Calculated properties

At the PBEsol level, MoS2: monolayer MoS2 with 3 O and 1 Si added, structure 586f2e shows an energy relative to the initial configuration of -0.29 eV. At the r²SCAN level, TiW2B4 (space group Immm) shows a ΔE$_f$ of -0.69 eV/atom. At the r²SCAN level, La2NiGa3 (space group P6/mmm) shows a net magnetic moment μ of 0.00 Bohr magnetons per atom. At the GLLB-SC level, Li$_2$CdCl$_4$ (space group Cmmm) shows a calculated GLLB-SC direct–fundamental gap difference of 0.02 eV. At the PBEsol Born-Oppenheimer dynamics level, +1%-strained GaSb with one Tl atom knocked off its site shows a minimum recoil energy for displacement of 6.13 eV. At the r²SCAN+rVV10 level, a (100) slab of uranium(VI) oxide (space group Pm-3m) (atoms: as cut) shows a semilocal ionisation potential IP = E$_{vac}$ − E$_V$ of 8.27 eV and an electron affinity E$_{ea}$ calculated with a semilocal XC functional of 6.43 eV. At the r²SCAN level, ScIrSb (space group F-43m) shows a theoretical density of 9.49 g/cm³, an E$_{hull}$ (compound itself excluded from the hull) of -81 meV per atom, an atomisation energy per atom of 5.54 eV/atom and an electronic DOS g(E$_F$) of 0.82 per eV per atom. At the r²SCAN, with faces that a learned potential relaxed and DFT didn't level, orthorhombic lanthanum dititanate (space group Cmc2$_1$) shows a 5 nm particle formation energy from slabs optimized with a machine learning potential rather than DFT of -3.503 eV/atom. At the r²SCAN+rVV10 level, a (001) slab of Ce$_3$Ni$_2$B$_2$N$_3$ (space group I4/mmm) shows a surface energy σ of 1.23 J/m². At the r²SCAN+rVV10 level, Th3SbO5 (space group P4/nmm) shows a volume of 16.7 Å³/atom. According to r²SCAN, Mo$_2$CuAl$_5$H (space group Pmm2) has a theoretical density of 5.49 g/cm³, an atomisation energy per atom of 4.15 eV/atom and an electronic DOS g(E$_F$) of 0.323 per eV per atom. At the RPBE level, the (31-2) surface of Hf2NbMo2C4 (space group C2/m) shows a ΔE_H (RPBE) of -0.59 eV, a ΔE_N (RPBE) of -0.99 eV and a hydrogen adsorption energy minus nitrogen adsorption energy calculated with the RPBE functional of 0.39 eV.